Calculated properties

| compound | space group | case | theory | electron affinity χ [eV] |
|---|---|---|---|---|
| phenacite-type germanium(IV) nitride(0001) surface | - | 4.6 Å slab | DFT-LDA | 5.84 |
| silver(I) perrhenate scheelite(001) surface | - | 8.7 Å slab | HSEsol | 4.88 |
| TiSiO4 (titanium orthosilicate) | No. 65 | (010) face, 6.2 Å slab | PBE+U | 5.68 |
| Zn5S4Se(11-20) surface | No. 160 | 5.7 Å slab | optB88-vdW | 3.78 |